crystal	space group	method	theoretical energy gap [eV]
Pd3Cd2	I4/mmm	HSE06	0.00